Heusler GaCo2Nb by WC -> ΔE_f -0.36 eV/atom
orthorhombic Ga2InAuLa (Imm2, #44) by r²SCAN -> ΔE_f -0.68 eV/atom
orthorhombic CoTaTi (Fmmm, #69) by LDA (remark: doubtful: it includes the strain energy of another functional's geometry) -> ΔE_f -0.28 eV/atom
Sc4Ir2CoNi (R-3m), 1 + 1 superlattice by r²SCAN -> ΔE_f -0.78 eV/atom
rhombohedral RuCoFeGe (R-3m, #166), superlattice period 2 + 2 by TM (remark: doubtful: it includes the strain energy of another functional's geometry) -> ΔE_f -0.25 eV/atom
Nb4Mn3Fe (Pmmm) by PET-OMat-S (machine-learned potential) -> ΔE_f -0.11 eV/atom
orthorhombic ordered YSn0.5Ge0.5 (Amm2, #38), superlattice period 3 + 3 by HSE -> ΔE_f -0.92 eV/atom
SrAgAu4 (P-6m2) by MS-B86bl (remark: doubtful: it includes the strain energy of another functional's geometry) -> ΔE_f -0.44 eV/atom
rhombohedral molybdenum(IV) sulfide by r2SCAN+D3(BJ) -> ΔE_f -1.07 eV/atom [experiment: MoS2 (P63/mmc): formation enthalpy -65.8 kcal/mol (298 K, crystalline, fluorine bomb calorimetry)]
tetragonal CoFeRu4Sc6 (P4/mmm, #123), superlattice period 1 + 1 by GGA-PBEsol -> ΔE_f -0.41 eV/atom
rhombohedral PbBaBr (R-3m, #166) by AM05 (remark: doubtful: it includes the strain energy of another functional's geometry) -> ΔE_f -1.32 eV/atom
ZrTaSeTe3 (P3m1) by OFR2 (remark: doubtful: it includes the strain energy of another functional's geometry) -> ΔE_f -0.79 eV/atom
hexagonal SnCu2Sb (P-6m2, #187) by PET-MAD-S 1.6 (machine-learned potential) -> ΔE_f 0.01 eV/atom
CsCl-type WTa by GGA-PBEsol -> ΔE_f -0.10 eV/atom
TiNbPd4Al2 (P-3m1), 2 + 2 superlattice by r²SCAN -> ΔE_f -0.61 eV/atom
TiTaCu (P4/nmm) by MS0 (remark: doubtful: it includes the strain energy of another functional's geometry) -> ΔE_f -0.09 eV/atom